DFT results

| Compound | Space group | Case | Functional | Remark | Result |
|---|---|---|---|---|---|
| AlN (wurtzite), La content 16.7% of cation sites | - | (0001) film at -1% biaxial strain, one quasi-random Al40La8N48 cell, uniform polarization reversal through the layered hexagonal structure | GGA-PBEsol | the same calculation in r2SCAN+rVV10 missed its lab check; real films switch at far lower fields | Ec (intrinsic, max. path slope, forward) 42.9 MV/cm; intrinsic Ec from the steepest slope of the path (backward) 43.2 MV/cm |
| bare NiSi (010) substrate (Pnma axes, b < a, c) | - | surface Ni atom (bonded to 4 Si, and to In of the adsorbate; level with the adsorbate-free surface's top heavy atom) beside reacted InCl3 (split into In (on Ni) and 3 × Cl (on Si)), coverage 0.89 per nm² | PBEsol ΔSCF on r²SCAN+rVV10 geometries | its lab check passed, but had no case like this; the thin slab distorts; the surface is metastable, as it has a lower form; its calibration, in a metal, may not carry over; other products may be lower | Ni 2p3/2 core-level binding energy relative to EF (calibrated against one experimental peak) 853.14 eV |
| amorphous InGaZnO4 | - | O atom (neighbours Zn at 1.93 Å (which has 4 O), Zn at 2.04 Å (4 O), Zn at 2.09 Å (5 O), In at 2.13 Å (5 O); 2.58 Å from the defect) at an O vacancy holding one H (charge +1; as H on metal; the missing O was bonded to 2 In, 1 Ga and 1 Zn; nearest metals Ga at 2.0 Å, In at 2.3 Å, Zn at 2.3 Å, In at 2.4 Å and Zn at 3.3 Å) | LAK on r²SCAN geometries | such values missed their lab check; a learned potential made the glass; the sign means little, as η is near 1 | C_Q(¹⁷O) -1.70 MHz; quadrupole asymmetry parameter η 0.81 |
| GeHCl⁻ + H dissociation channel of electron attachment to an isolated GeH₂Cl molecule | - | - | B2GP-PLYP-D3(BJ)//ωB97X-D3(BJ) | not checked against measurements | thermochemical threshold at 0 K 0.61 eV |
| Ga₂O₃ with an amorphous structure | - | Ga atom (with a share of the trapped electrons; neighbours O at 1.88, 1.94 and 1.95 Å; nearest metal Ga at 2.43 Å; 3.97 Å from the defect) at interstitial H (charge -1; as a hydroxyl; nearest metals Ga at 2.4 Å, Ga at 2.4 Å, Ga at 2.5 Å, Ga at 2.8 Å and Ga at 3.2 Å) | LAK on r²SCAN geometries | such values missed their lab check; a learned potential made the glass; metals trap two of the electrons, and in HSE06 such forms are almost never as stable as charge +1; includes a lasting rearrangement of the glass | C_Q(⁷¹Ga) -28.3 MHz; quadrupole asymmetry parameter η 0.51 |
| wurtzite Al0.83Sc0.17N with In on 8.33% of the cation sites | - | stress-free, one quasi-random Al36Sc8In4N48 cell | r²SCAN+rVV10 | not checked against measurements | a 3.212 Å; lattice parameter c 5.069 Å |
| oxygen vacancy (V_O) close to the interface between amorphous Al₂O₃ and amorphous InGaZn₄O₇ | - | 3.7 Å into the amorphous InGaZn4O7 from interface 1, at a site bonded to 1 In + 3 Zn | HSE | one site in one model; a metastable level; the glass itself may hold the carrier; this method missed its lab check | (+1/0) charge transition level above the VBM of amorphous InGaZn₄O₇ 1.61 eV; thermodynamic transition level (+1/0), energy below the conduction band minimum of amorphous InGaZn₄O₇ 0.86 eV; (+1/0) charge transition level above the VBM of amorphous Al₂O₃ 1.36 eV; thermodynamic transition level (+1/0), energy below the conduction band minimum of amorphous Al₂O₃ 4.08 eV |
| wurtzite-type GaN with calcium substituted on 16.7% and silicon on 16.7% of the cation sites | - | (0001) film at +2% biaxial strain, one quasi-random Ga32Ca8Si8N48 cell | r²SCAN+rVV10 | - | crystal volume per cation-sublattice site 24.17 Å3; lattice constant ratio (c/a) 1.556; mean internal coordinate u 0.3860; in-plane film stress, averaged over the two in-plane directions (tensile > 0) 6.2 GPa |
| non-crystalline In–Ga–Zn oxide with [In]:[Ga]:[Zn] = 4:1:1 | - | Ga atom (neighbours O at 1.89, 1.96, 1.96 and 1.99 Å; H at 1.62 Å; nearest metal In at 3.21 Å; 1.62 Å from the defect) at an O vacancy holding two H (charge 0; as two H on metals; the missing O was bonded to 3 In and 1 Ga; nearest metals In at 2.2 Å, In at 2.2 Å, In at 2.2 Å, Ga at 2.3 Å and In at 3.1 Å) | r²SCAN | not checked against measurements; a learned potential made the glass; with the core hole its sign may differ | initial-state gallium 1s core-electron binding energy minus its mean value in the film without defects -0.09 eV; Ga 1s binding energy shift in the initial-state approximation, relative to the same atom without the defect -0.36 eV |
| Heusler ScNi₂In | - | (001) top surface, current along [110], single crystal with fully diffuse surfaces | r²SCAN + a Boltzmann size-effect model | not checked against measurements; its bulk resistivity comes from a calculation that missed its lab check | 295 K resistivity of a 5 nm-thick film 21.1 micro-ohm cm; 295 K resistivity of a 10 nm-thick film 18.0 micro-ohm cm; 295 K resistivity of a 20 nm-thick film 16.3 micro-ohm cm |
| wurtzite ZnO with silicon substituted on 4.17% of cation sites and a compensating cation-vacancy concentration of 4.17% of cation sites | - | stress-free, one quasi-random Zn44Si2O48 cell, single domain | r²SCAN+rVV10 | not checked against measurements | piezoelectric constant e33 1.26 C/m²; piezoelectric constant e31 -0.65 C/m²; piezoelectric constant e15 -0.50 C/m²; e31,f piezoelectric coefficient of a substrate-clamped film -1.27 C/m² |
| a-SiO₂ (4.1 OH/nm²) | - | (1,3-cyclohexadiene)(p-cymene)ruthenium adsorbed on a full inhibitor layer of acetic acid (bound by AcOH + OH* → C2H3O2* + H2O; 3.4 per nm²), less one molecule per cell,, 1.45 nm² cell | ωB97M-V//r²SCAN+rVV10 | not checked against measurements; one patch of a glass that a learned potential made; the slab has a lower form | non-dissociative adsorption energy (negative if bound) -1.03 eV |
| single C atom inserted into amorphous Ti₄₂Si₈N₅₀ | - | in one cell, at the most stable site, with nearby atoms Si 1.84, Si 1.91, Ti 2.16, Ti 2.28, Ti 2.31, Ti 2.39 Å away | r²SCAN | a learned potential made the glass | vibration frequency of the softest of the three carbon modes in a static host 446 cm^-1; C vibrational frequency (host atoms fixed, middle of three modes) 587 cm^-1; ν_max of the three C modes (host fixed) 736 cm^-1 |
| the gas-phase reaction ZrCp2(NH2)2 → ZrCp2(NH2) + NH2 | - | - | r²SCAN-D4//PBE0-D3(BJ) | not checked against measurements | BDE_298 319.9 kJ mol⁻¹ |
| perovskite-type CaTiO₃ with 2 Ta on the Ti sublattice and 1 vacancy on the Ca sublattice per 8 formula units | - | lowest arrangement found, stress-free, space group P1, pseudocubic axes a ≤ b ≤ c | LDA | not checked against measurements; the cell is polar, so this may be a frozen ferroelectric's response; includes local shifts around the defects | ionic dipole moment per unit volume from formal charges 12.7 μC cm⁻² |
| slab model of the orthorhombic Pca21 HfO₂ (111) surface (free-standing, 5 cation layers) | - | polar axis c, with 4 × (O replaced by NH) on each face per 45 Å² cell | LDA on r²SCAN+rVV10 geometries | not checked against measurements; includes the effect of the field from its faces' net charge | surface excess energy per unit area, averaged over the top and bottom surfaces and referenced to the crystal and free NH₃ and H₂O at 0 K 3.133 J/m^2; excess energy over the bulk monoclinic (P21/c) polymorph and free NH₃ and H₂O molecules at 0 K 927.0 meV per cation; ΔE_rxn of the bare slab with NH₃, evolving H₂O, per O exchanged for NH (negative if exothermic) 1.026 eV |
| elementary step Ta(C₂H₅)Cl₄* + * → TaCl₄* + C₂H₅* on Al-terminated Al₃Ta(110) | - | - | harmonic transition-state theory on RPBE//rev-vdW-DF2 | the program warned about an electronic state | 300 °C reverse rate constant per site at unit coverages, log10(k/s⁻¹) -0.7 |
| the aqueous equilibrium [Mg(OH)(H2O)5]⁺ ⇌ [Mg(OH)2(H2O)4] + H⁺ | - | - | PBE0-D3(BJ)/SMD//B3LYP-D4 with 12 explicit outer waters | the same calculation in ωB97M-V/SMD missed its lab check; the method's mean absolute error on like measurements is 2.2 log units | acid dissociation constant (pKa) at 25 °C 11.4 |
| monoclinic (P21/c) ZrO2 with Mg on 9.38% of the cation sites and compensating vacancies on 4.69% of the O sites | - | stress-free, one quasi-random Zr29Mg3O61 cell | HSE06 on r²SCAN+rVV10 geometries | not checked against measurements; a more distorted form of the stress-free polar phase is lower | energy relative to the polar o-phase (Pca2_1) -56.6 meV per formula unit |
| amorphous InGaO_x (In/Ga = 1/5) | - | O atom (bonded to 3 Ga; 2.38 Å from the defect) at interstitial H (charge -1; as H on metal; nearest metals Ga at 1.5 Å, Ga at 2.8 Å, Ga at 3.1 Å, Ga at 3.3 Å and In at 3.4 Å) | HSE06 on r²SCAN geometries | such values missed their lab check; a learned potential made the glass; usually not the lowest form at this charge | C_Q(¹⁷O) 6.29 MHz |
| oxygen vacancy in amorphous In–Ga–O (In:Ga = 3:1) | - | 180-atom sample no. 1, Fermi level at the conduction band minimum, against ½O2 | r²SCAN | a learned potential made the glass; not checked against measurements; corrected for the glass's own relaxation | E_form (q = 0, most stable site) 2.66 eV |
| gallium phosphide | F4̄3m, cubic | slip by 1/6[112̄] on the (111) plane, in the glide set, under 3% tensile strain along the plane's normal, counting the work against that constant stress | r²SCAN | - | magnitude of the slip displacement vector 2.226 Å |
| clean W(110) surface | - | surface W atom (bonded to 10 W, and to Cl of the adsorbate; 0.1 Å above the adsorbate-free surface's top heavy atom; one of 2 alike) beside the adsorbed product of the step MoO2Cl2 → MoOCl2* + O*, coverage 0.88 per nm² | r²SCAN ΔSCF on r²SCAN+rVV10 geometries | its lab check passed, but had no case like this; the product may have lower forms | W 4f7/2 core-level binding energy relative to EF (calibrated against one experimental peak) 31.24 eV; tungsten 4f7/2 core-electron binding energy shift (ΔCEBE) from the same level in the substrate -0.15 eV; ΔBE_initial(W 4f7/2) vs. substrate peak 0.00 eV; screening component of the substrate-referenced tungsten 4f7/2 binding-energy shift -0.15 eV |
| lone yttrium atom on a free-standing one-layer 1H-MoSe₂ membrane with one vacant Se column (two Se atoms missing) | - | - | rev-vdW-DF2 on r²SCAN+rVV10 geometries | not checked against measurements; leaving the opening costs more | energy barrier for passing through the monolayer from the landing site 2.77 eV |
| Ru(chd)(CO)3 adsorbed on Ru(0001) precovered with 1.3 chd per nm² | - | 1.59 nm² cell, chd: 1,3-cyclohexadiene | rev-vdW-DF2 | the search may have missed a lower arrangement of the layer | net adsorbate charge (Bader partitioning of the electron density) -1.64 e; ΔΦ_ads -0.19 eV; upper end of the adsorbate's harmonic vibrational spectrum 3096 cm^-1 |
| the gas-phase ion-pair formation e⁻ + LaMe3 → LaMe2⁺ + CH3⁻ + e⁻ | - | - | CCSD(T)//ωB97X-D3(BJ) | not checked against measurements | thermochemical threshold at 0 K 7.86 eV |
| RuAl | Pm-3m | Ge migration by the vacancy mechanism, on Al's site, paired with a vacancy of Al | optB86b-vdW on r²SCAN geometries | not checked against measurements; a structure wasn't relaxed in its final electronic state; an upper bound; activation energies built on it missed their lab check | migration energy for three-dimensional diffusion 2.97 eV; highest saddle-point energy for solute jumps, relative to the most stable solute–vacancy pair 2.54 eV |
| Si-terminated NiSi₂(111) surface with one Si atom at 3.0 Å depth replaced by C | - | C relaxes off the site | RPBE on rescaled rev-vdW-DF2 geometries | the same calculation in rev-vdW-DF2 missed its lab check on pure metals; a whole plane shifted sideways, so it may depend on the slab's size | reaction energy for C substitution on the Si site, consuming CH₄(g) and producing 2 H₂(g) and Si(s) 5.06 eV |
| dissociative ionization of gas-phase RuI(CO)₂ by electron impact to give Ru(CO)₂⁺ + I + 2e⁻ | - | - | PBE0-D3(BJ)//ωB97X-D3(BJ) | not checked against measurements | thermochemical threshold at 0 K 10.37 eV |
| As1 Ge1 Se1 | Pnna, orthorhombic | Oᵢ | HSE | a lower state may be missing; a charge may not be stable; this method missed its lab check | E(0/2-) - E_VBM 2.06 eV; E_CBM - E(0/2-) 0.25 eV |
| amorphous In-Ga-Zn oxide (In:Ga:Zn = 1:3:2) | - | In atom (bonded to 6 O at 2.08 to 2.25 Å), defect-free, quenched sample 7 | HSE06 on r²SCAN geometries | such values missed their lab check, which had only other elements; a learned potential made the glass | ¹¹⁵In C_Q 199 MHz |
| amorphous GaZnO_x (Ga/Zn = 1/5) | - | O atom (bonded to 2 Ga and 2 Zn; 3.08 Å from the defect) at an O vacancy holding one H (charge +1; as H on metal; the missing O was bonded to 1 Ga and 3 Zn; nearest metals Zn at 1.5 Å, Zn at 2.1 Å, Zn at 2.1 Å, Ga at 2.4 Å and Zn at 3.4 Å) | r²SCAN | not checked against measurements; a learned potential made the glass; without the cell's charged background, about 0.2 eV higher per unit of positive charge; with the core hole its sign may differ | initial-state oxygen 1s core-electron binding energy minus its mean value in the film without defects 0.67 eV; O 1s binding energy shift in the initial-state approximation, relative to the same atom without the defect -0.10 eV |